DFT results

[B2GP-PLYP-D3(BJ)//ωB97X-D3(BJ)] dissociative ionization of gaseous AlH(PH3) into Al(PH3) + H⁺ + 2 e⁻ by electron impact (remark: not checked against measurements): thermochemical threshold energy at 0 K = 16.48 eV
[r2SCAN+rVV10] bare Cu(111) slab, inhibitor layer of trimethoxy(phenyl)silane (bound by SiPh(OMe)3 → SiC9H13O3* + ½ H2), supercell area 1.48 nm², surface density 0.7 molecules per nm² (remark: this layer may not form): mean length of the C-Cu bonds to the surface = 2.16 Å, mean length of the O-Cu bonds to the surface = 2.16 Å, mean Bader charge of a molecule's largest adsorbed fragment = -0.39 e, change in the cell's dipole moment from the uninhibited surface (positive if its positive end points outward) = 0.99 e Å
[LAK on r2SCAN geometries] amorphous InGaZnO4 generated with a cooling rate of 3 K/ps, Ga atom (bonded to 5 O; 3.86 Å from the defect) at interstitial H (charge +1; as a hydroxyl; nearest metals Ga at 2.5 Å, Ga at 2.5 Å, In at 2.7 Å, In at 2.7 Å and In at 3.0 Å) (remark: such values missed their lab check; a learned potential made the glass): quadrupole coupling C_Q of ⁷¹Ga = -20.2 MHz
[B2GP-PLYP-D3(BJ)//ωB97X-D3(BJ)] MoO(NH2)⁺ + NH2 + 2e⁻ channel in electron ionization of gas-phase MoO(NH2)2 (remark: not checked against measurements; a ground state's spin is unsure): thermochemical threshold energy at 0 K = 11.25 eV
[HSE06-D3(BJ) on r2SCAN+rVV10 geometries] one HF molecule on free-standing nanoporous graphene (one C6 ring removed, 6 pore-edge C atoms replaced by N) (remark: r2SCAN+rVV10 missed its lab check on the few such cases measured; partly strain, at r2SCAN+rVV10's lattice constant; only a gas that has settled in a well meets a barrier): energy relative to the free gas (at the transition state for passing through) = -0.094 eV
[DFT (r2SCAN)] β-Ga2O3 (C2/m), H(i): Bader charge of the H atom (defect charge +1) = 0.63 e
[LAK with a full core hole on r2SCAN geometries] amorphous In-Ga-Zn oxide (In:Ga:Zn = 10:1:1), O atom (neighbours In at 2.04 Å (which has 5 O), In at 2.14 Å (5 O), In at 2.17 Å (6 O)), defect-free, quenched sample 4, 1 eV broadening, energy scale calibrated to ZnO's measured peak (remark: not checked against measurements; a learned potential made the glass): peak cross-section of the O K-edge absorption (1st of 3 peaks) = 1.03 Mb, peak cross-section of the O K-edge absorption (2nd of 3 peaks) = 0.73 Mb, peak cross-section of the O K-edge absorption (3rd of 3 peaks) = 0.37 Mb
[r2SCAN+rVV10] methylated amorphous SiO2 with 2.8 Si-CH3/nm² and 1.4 OH/nm² (model of SiOCH), reaction O-H* + Hf(NO3)4 → O-Hf(NO3)3* + HNO3, cell footprint 1.45 nm² (remark: one patch of a glass that a learned potential made; the saddle covers only an earlier part of the step; the slab may have a lower form): Bader charge of the reacting H atom at the transition state = 0.65 e, Bader charge of the reacting Hf atom at the transition state = 2.72 e
[binary-encounter-Bethe (BEB) theory on Hartree-Fock orbitals with an ωB97M-V threshold] gaseous SiH3(NCO), name: (isocyanato)silane (remark: not checked against measurements): electron-impact ionization rate coefficient (Maxwellian electrons, kT = 2 eV) = 1.1e-16 m³/s, electron-impact ionization rate coefficient (Maxwellian electrons, kT = 3 eV) = 1.1e-15 m³/s, electron-impact ionization rate coefficient (Maxwellian electrons, kT = 5 eV) = 8.4e-15 m³/s, electron-impact ionization rate coefficient (Maxwellian electrons, kT = 10 eV) = 4.9e-14 m³/s
[DFT (r2SCAN)] beta-Si3N4, Mg(Si)–Mg(Si) center, charge -2, C1 symmetry, local vibrational mode: the 2nd highest of 2 found about its light atoms, mostly of atoms other than the defect's Mg (remark: the defect has a further local mode, which wasn't calculated; further local modes may be missing): isotope shift of the harmonic wavenumber (¹⁵N in place of ¹⁴N at an N 1.92 Å from the defect's Mg) = -25.0 cm-1
[rev-vdW-DF2//r2SCAN+rVV10] bare GaAs(111)B surface in its (2×2) phase, reaction Ga(CH3)3(g) → Ga(CH3)2* + CH3* (dissociative adsorption) at two atoms of one trimer (bare As and bare As), cell cross-section 1.66 nm² parallel to the surface (remark: r2SCAN+rVV10 missed its lab check on barriers): activation barrier (from the adsorbed state) = 1.29 eV, transition-state energy (relative to the separated reactants) = 0.81 eV, overall barrier (largest rise from any state to a later one) = 1.29 eV
[ωB97M-V//ωB97X-D3(BJ)] gaseous SnCl(NHMe2), name: chloro(dimethylamine)tin (remark: not checked against measurements): adiabatic ionization energy = 5.98 eV